{"compound": "PbCl₂", "system": "freestanding sheet", "method": "LDA", "effective mass of electrons [m₀]": 0.38}
{"compound": "MoWS₄", "system": "freestanding sheet, in-plane uniaxial ε = +2%, ⊥ shortest lattice translation", "method": "r2SCAN", "effective mass of electrons [m₀]": 0.35}
{"compound": "WMo3Te8", "space_group": "Imm2", "method": "rev-vdW-DF2", "remark": "doubtful", "effective mass of electrons [m₀]": 0.48}
{"compound": "GaInK₂Se₄", "space_group": "I4̄2m, no. 121", "method": "LDA", "effective mass of electrons [m₀]": 0.37}
{"compound": "forsterite (Mg₂SiO₄)", "system": "under uniaxial strain of +1.6% in the [100] direction", "method": "PBEsol", "effective mass of electrons [m₀]": 0.41}
{"compound": "MgSn₅O₆", "space_group": "P4mm, no. 99", "method": "LAK", "effective mass of electrons [m₀]": 0.38}
{"compound": "Pb2TiHfO6", "space_group": "Pmm2", "system": "-3% biaxial strain in the (001) plane, other dimensions held", "method": "optB88-vdW", "remark": "doubtful", "effective mass of electrons [m₀]": 0.99}
{"compound": "AlYN₂", "space_group": "P3m1, no. 156", "method": "PBE", "effective mass of electrons [m₀]": 0.30}
{"compound": "layered perovskite Ti₃La₂Li₂O₁₀", "method": "r2SCAN", "effective mass of electrons [m₀]": 0.62}
{"compound": "AlGaBN₃", "space_group": "P3̄m1, no. 164", "method": "LDA", "effective mass of electrons [m₀]": 0.86}
{"compound": "Sc₂Ge₂Te₅", "space_group": "P3̄m1, no. 164", "method": "LDA", "effective mass of electrons [m₀]": 0.49}
{"compound": "WSnO₅", "space_group": "I4mm, no. 107", "method": "LDA", "effective mass of electrons [m₀]": 1.38}
{"compound": "Al₃Ga₃P₂As₄", "space_group": "P3m1, no. 156", "system": "shear strain of +1.12% between the [11̄00] and [0001] directions", "method": "GLLB-SC", "remark": "doubtful", "effective mass of electrons [m₀]": 0.13}
{"compound": "HfSi₂GeO₈", "space_group": "Cm, no. 8", "method": "AM05", "effective mass of electrons [m₀]": 0.55}
{"compound": "diaspore (HAlO₂)", "space_group": "Pnma, no. 62", "method": "rSCAN", "effective mass of electrons [m₀]": 0.41}
{"compound": "GeSi₃C₄", "space_group": "P3m1, no. 156", "system": "under uniaxial strain of +0.75% in the [0001] direction", "method": "GLLB-SC", "effective mass of electrons [m₀]": 0.37}
{"compound": "Sc₂YN₃", "space_group": "P3̄m1, no. 164", "method": "SCAN", "effective mass of electrons [m₀]": 0.23}
{"compound": "Sc₂BiLaO₆", "space_group": "P3̄m1, no. 164", "method": "r2SCAN", "effective mass of electrons [m₀]": 0.53}
{"compound": "ZrHfBa₂O₆", "space_group": "P4/mmm, no. 123", "system": "at 6 GPa", "method": "GLLB-SC", "remark": "doubtful: the result may have an error that comes from the set-up or the analysis", "effective mass of electrons [m₀]": 0.55}
{"compound": "Ga3AlO6", "space_group": "Cm", "system": "-0.8% biaxial strain in the (001) plane", "method": "PBEsol", "effective mass of electrons [m₀]": 0.28}
{"compound": "GaIn₄P₅", "space_group": "Imm2, no. 44", "system": "under uniaxial strain of -2.4% in the [001] direction", "method": "PBEsol", "effective mass of electrons [m₀]": 0.06}
{"compound": "sarcopside-type Ni₃P₂O₈", "method": "mBJ", "effective mass of electrons [m₀]": 3.48}
{"compound": "Al₄P₃As", "space_group": "R3m, no. 160", "system": "shear strain of +3% between the [0001] and [112̄0] directions", "method": "r2SCAN", "effective mass of electrons [m₀]": 0.33}
{"compound": "calcite CaCO₃", "space_group": "R3̄c, no. 167", "system": "shear strain of +0.75% between the [11̄00] and [0001] directions", "method": "LAK", "remark": "doubtful", "effective mass of electrons [m₀]": 1.62}
{"compound": "RbO", "space_group": "Immm, no. 71", "method": "r2SCAN", "effective mass of electrons [m₀]": 0.68}
{"compound": "Cd₄Se₂STe", "space_group": "Pmm2, no. 25", "system": "under uniaxial strain of -1.5% in the [100] direction", "method": "PBE", "remark": "doubtful: the gap is so narrow that the bands may be inverted", "effective mass of electrons [m₀]": 0.05}
{"compound": "Ti₂ZrSr₃O₉", "space_group": "Cmmm, no. 65", "system": "(001) biaxial strain, ε_∥ = -2.25%, ε_⊥ = 0", "method": "LDA", "effective mass of electrons [m₀]": 0.55}
{"compound": "GaAlO3", "space_group": "R3m", "method": "PBEsol", "effective mass of electrons [m₀]": 0.32}
{"compound": "B2Al2P3As", "space_group": "Amm2", "method": "PBE", "remark": "doubtful", "effective mass of electrons [m₀]": 0.51}
{"compound": "TiHf₂SiO₈", "space_group": "I4̄m2, no. 119", "method": "LAK", "effective mass of electrons [m₀]": 1.80}
{"compound": "Al₂Ga₃InN₆", "space_group": "P3m1, no. 156", "system": "(0001) biaxial strain, ε_∥ = +2.25%, ε_⊥ = 0", "method": "PBE", "effective mass of electrons [m₀]": 0.16}
{"compound": "Ge₂ZrSnO₆", "space_group": "R3m, no. 160", "system": "(101̄0) biaxial strain, ε_∥ = +2%, ε_⊥ = 0", "method": "LAK", "effective mass of electrons [m₀]": 0.77}